Computed values

Crystal, Space group, System, Theory, Remark, Result
tetragonal Au₅AgGa₂, I4/mcm, "neutral gold vacancy (V_Au) (6-fold site), 32-atom cell, μi = μi(pure element)", r2SCAN+SOC, doubtful: it includes the strain energy of another functional's geometry, formation enthalpy 0.09 eV
tetragonal ScPtIn₂, I4/mmm, "(100) facet, 4.5 Å slab", r2SCAN+SOC, -, work function 4.07 eV
B2 PdAl, Pm-3m, "Na substituting for Pd, 1 in 16", r²SCAN, -, cell length a 3.067 Å; mean distance between the dopant and its 8 nearest neighbours 2.761 Å; change in average atomic volume 1.469 %
Cu6BiO8, Fm-3m, "neutral C interstitial, 30-atom cell, from the pure elements", AM05, doubtful: it includes the strain energy of another functional's geometry, formation enthalpy 1.26 eV
Ta5Mn4Fe, P4/mmm, "(110) surface, 4.3 Å film", r²SCAN, -, calculated E_gap 0.00 eV
Mg₂LaSnGe, -, "(100) slab, ≈9 Å thick, Mg → Al substitution at the outermost Mg sites", HSE06, -, average DOS within approximately ±0.2 eV of the Fermi level 0.434 states/eV per atom
orthorhombic ordered Ti₂HfIr₂CoAl₁.₅Ga₀.₅, Fmm2, -, PBEsol, -, formation energy from the elements -0.64 eV atom⁻¹
rhombohedral Hf₂TiS₃Se₃, R3, -, rev-vdW-DF2, -, volume 22.3 Å³/atom